When one added atom of platinum in tantalum diboride (space group P6/mmm) (having replaced one B by kick-out, that B pushed off its site) is calculated with r²SCAN, the magnetic moment of Pt is 0 μB, the relaxation volume is 26.8 Å³ and the shortest Pt-B distance is 2.01 Å. When vacancy-mediated migration of Pt in Ru2Al3 (space group I4/mmm) (Ru-site substitutional–vacancy pair, vacancy also on the Ru site) is calculated with r²SCAN, the magnetic moment of Pt (in the lowest state) is 0 μB, the relaxation volume (in the lowest state) is -0.2 Å³, the shortest Pt-Al distance (in the lowest state) is 2.53 Å and the shortest Pt-Ru distance (in the lowest state) is 2.98 Å.